{"compound": "Ge/GaAs0.0625P0.8125Sb0.125 (substrate: Ge(110))", "method": "HSE06 + SOC", "hole barrier from the first layer into the second [eV]": 0.640, "calculated first layer's gap [eV]": 0.716, "calculated second layer's gap [eV]": 1.579}